Sc2V3Ge4 (Pnma) was studied in DFT-r2SCAN, where its net magnetization equals 0.00 μB per atom. Na4Ag2SbP (Amm2) was studied in r²SCAN shifted to the HSE06 gap, where its computed blueshift of the absorption onset from the bandgap equals 0.39 eV, its optical absorption edge at 10 μm⁻¹ (direct transitions only) equals 1.69 eV, its linear absorption coefficient (direct transitions, 589 nm) equals 24 per μm and its ideal solar conversion efficiency of a 0.5 micron thick PV cell without phonon-assisted absorption equals 25.9 %. Within r²SCAN+rVV10, Y5Si2Te2 (Cmce, orthorhombic) is found to have a C44 of 36.0 GPa, a C55 of 40.7 GPa and a C66 of 26.4 GPa. NiAl2Br8 (C2/c, monoclinic) was studied in DFT-HSE06, where its computed energy gap equals 3.53 eV. Within r²SCAN+rVV10, C24H22N8O8Zn (P-1, triclinic) is found to have an energy separation ΔE to the next valence band of 0.20 eV. Within DFT-r2SCAN, Pt2AuAl (P4/mmm) is found to have a bare plasma frequency ωpl of 2.53 eV, an rms band velocity at the Fermi level of 5.44 ×10⁵ m/s, a ρ0 × λ of 43.3 ×10⁻¹⁶ Ω m², a lowest Drude plasma frequency of 2.33 eV, a largest principal plasma frequency of 2.63 eV and a resistivity–mean free path product along the best axis of 38.7 ×10⁻¹⁶ Ω m². Within DFT-r2SCAN, V2MnFeIr2Al2 (P-4m2, tetragonal) is found to have an average V Bader charge of 1.17 e, an average Mn Bader charge of -0.35 e, an average Fe Bader charge of -0.41 e, an average Ir Bader charge of -2.86 e and an average Al Bader charge of 2.06 e. Within DFT-r2SCAN, RbPa(BO3)2 (C2/c, monoclinic) is found to have a formation enthalpy of -2.98 eV/atom. Within r²SCAN+rVV10, NbSe3 (Cmcm) is found to have an avg. Bader vol. (Nb) of 13.1 Å^3 and an avg. Bader vol. (Se) of 24.4 Å^3. Within DFT-r2SCAN, GaNbO4 (gallium niobate) (C2/m, monoclinic) is found to have an average Ga Bader charge of 2.05 e, an average Nb Bader charge of 2.86 e and an average O Bader charge of -1.23 e. Within DFT-r2SCAN, Mg6Ag2In (Immm, orthorhombic) is found to have an absorptive part of the interband relative permittivity at 3 eV of 4.7 and an absorptive part of the interband relative permittivity at 5 eV of 1.1. Within DFT-r2SCAN, Mg3Ni2In4 (C2/m) is found to have a density of states at the Fermi energy of 0.40 per eV per atom. ZrRh2Al5 (I4/mmm) was studied in DFT-r2SCAN, where its avg. Bader vol. (Zr) equals 16.7 Å^3, its avg. Bader vol. (Rh) equals 24.4 Å^3 and its avg. Bader vol. (Al) equals 11.7 Å^3. Ba4Ag2O (I4/mmm, tetragonal) was studied in DFT-r2SCAN, where its absorptive part of the interband relative permittivity at 3 eV equals 6.2 and its absorptive part of the interband relative permittivity at 5 eV equals 3.7. Within DFT-r2SCAN, Ba2LaF7 (P2_1/c, monoclinic) is found to have a formation enthalpy of -4.30 eV/atom. K2AuSbBr6 (P1, triclinic) was studied in r²SCAN+rVV10, where its distance between the nearest gold and bromine atoms equals 2.41 Å, its distance between the nearest antimony and bromine atoms equals 2.65 Å and its distance between the nearest potassium and bromine atoms equals 3.25 Å. Ti2InN (R-3m) was studied in DFT-r2SCAN, where its electric field gradient Vzz at Ti equals 1.18 ×10²¹ V/m², its EFG asymmetry parameter η at the Ti site equals 0.00, its unsigned quadrupole coupling constant (QCC) of Ti equals 7.02 MHz, its max. NQR freq. (Ti) equals 1.50 MHz, its electric field gradient Vzz at In equals -24.1 ×10²¹ V/m² and its EFG asymmetry parameter η at the In site equals 0.00. Within r²SCAN+rVV10, Sr4P2Te (Fd-3m, cubic) is found to have a C11 of 35.1 GPa, a C12 of 31.5 GPa and a C44 of 12.1 GPa. Y3Zn9Si2 (Immm) was studied in DFT-r2SCAN, where its absorptive part of the interband relative permittivity at 0.5 eV equals 62, its absorptive part of the interband relative permittivity at 0.75 eV equals 52, its absorptive part of the interband relative permittivity at 1 eV equals 41, its absorptive part of the interband relative permittivity at 1.25 eV equals 30, its absorptive part of the interband relative permittivity at 1.5 eV equals 24 and its absorptive part of the interband relative permittivity at 2 eV equals 23. Within DFT-r2SCAN, YBiCu2O2Se2 (P4mm, tetragonal) is found to have a distance between the nearest yttrium and oxygen atoms of 2.26 Å, a distance between the nearest bismuth and oxygen atoms of 2.30 Å and a distance between the nearest copper and selenium atoms of 2.48 Å. Within DFT-r2SCAN, CaLa2HfP4 (P2/m, monoclinic) is found to have a density of states at the Fermi energy of 0.11 per eV per atom. Ir2HfGa (I4/mmm, tetragonal) was studied in DFT-r2SCAN, where its C11 equals 318 GPa, its C12 equals 205 GPa, its C13 equals 180 GPa, its C33 equals 362 GPa, its C44 equals 107 GPa and its C66 equals 164 GPa. Ta2NiS6 (C2/m, monoclinic) was studied in r²SCAN+rVV10, where its density of states at the Fermi energy equals 0.13 per eV per atom. Li2Ni(PO4)F (Pnma, orthorhombic) was studied in r²SCAN+U, where its hull distance equals 0.0 meV per atom and its ρ_calc equals 3.49 g/cm3. Within r²SCAN+U+rVV10, K2InTiCl6 (P-1) is found to have a net magnetization of 0.10 μB per atom. Within DFT-r2SCAN, Sc2CuSi (Amm2, orthorhombic) is found to have a C11 of 167 GPa, a C12 of 76.8 GPa, a C13 of 60.4 GPa, a C22 of 124 GPa, a C23 of 56.0 GPa and a C33 of 185 GPa. Within r²SCAN with spin–orbit coupling, NaIn3S5 (Pbam, orthorhombic) is found to have a valence-band spin splitting Δv of 0.00 meV, a valence-band spin-splitting constant of 0.00 eV Å, a conduction band spin-splitting energy of 0.00 meV and a k-linear conduction-band spin-splitting coefficient of 0.00 eV Å. Within r²SCAN+rVV10, HgZr2Br4 (C2/m) is found to have an effective mass of electrons in the layer plane of 0.65 m_e, a m*_DOS (electrons) of 3.1 m_e, a 300 K effective density of conduction-band states NC of 1.4e+20 cm⁻³, an energy distance from the lowest conduction band to the next of 0.71 eV, a hole effective mass mh* of 1.1 m_e and an in-plane hole effective mass of 0.94 m_e. Within DFT-r2SCAN, Ca2OTe (P4/nmm, tetragonal) is found to have a m*_DOS (electrons) of 0.45 m_e, a 300 K effective density of conduction-band states NC of 7.6e+18 cm⁻³, an energy distance from the lowest conduction band to the next of 0.64 eV, a hole effective mass mh* of 0.81 m_e, a hole DOS effective mass of 2.3 m_e and a VB effective density of states at room temperature of 8.8e+19 cm⁻³. Within DFT-r2SCAN, La2Cu2Zn15 (R-3m, rhombohedral) is found to have a reflectance dip wavelength of 620 nm and a reflectance at the dip minimum of 62 %. Within DFT-r2SCAN, BaPt2Ga2 (Fddd) is found to have an absorptive part of the interband relative permittivity at 0.5 eV of 45, an absorptive part of the interband relative permittivity at 0.75 eV of 42, an absorptive part of the interband relative permittivity at 1 eV of 37, an absorptive part of the interband relative permittivity at 1.25 eV of 23, an absorptive part of the interband relative permittivity at 1.5 eV of 17 and an absorptive part of the interband relative permittivity at 2 eV of 12. Within DFT-r2SCAN, Rh3CuB2 (C2/m, monoclinic) is found to have a color coordinate L* of 79, an a* (CIELAB colour) of 0.00, a CIELAB yellow-blue coordinate b* of 6 and a metric chroma C*ab of 6.